{"compound": "a free-standing (010) film of 6 cation layers cut from antipolar orthorhombic (Pbca) ZrO2", "system": "indexed on a 10.1 × 5.3 × 5.1 Å cell, at +1.5% biaxial strain, bare", "method": "LDA on r²SCAN+rVV10 geometries", "remark": "not checked against measurements; it may have no barrier to the lower form; only metastable", "surface energy γ (mean of both faces, relative to the equally strained crystal) [J/m2]": 1.67, "energy with respect to strain-free monoclinic bulk (P21/c) [meV per cation]": 524.7, "absolute vacuum-level difference between the two surfaces [eV]": 0.00}
{"compound": "free-standing HfO₂ slab (parent phase: monoclinic P21/c, orientation: (101), cation layers: 8)", "system": "H₂O coverage of 3 per 41 Å² on each side", "method": "LDA on r²SCAN+rVV10 geometries", "remark": "the same calculation in r2SCAN+rVV10 missed its lab check", "surface energy γ (mean of both faces, relative to the crystal and free H2O at 0 K) [J/m2]": -0.23, "ΔE per adsorbed H₂O with respect to the clean film (negative when adsorption is favored) [eV]": -1.906}
{"compound": "a free-standing (110) film of 8 cation layers cut from monoclinic (P21/c) Hf0.5Zr0.5O2", "system": "Hf and Zr in alternate planes, with 3 HCl taken up on each face per 38 Å² cell", "method": "LDA on r²SCAN+rVV10 geometries", "remark": "not checked against measurements", "surface energy γ (mean of both faces, relative to the crystal and free HCl at 0 K) [J/m2]": -0.55, "energy measured from the monoclinic (P21/c) bulk and a reservoir of free HCl at 0 K [meV per cation]": -163.0, "parent bulk phase energy with the monoclinic (P21/c) bulk set to zero [meV per cation]": 0.3, "ΔE per adsorbed HCl with respect to the clean film (negative when adsorption is favored) [eV]": -1.738}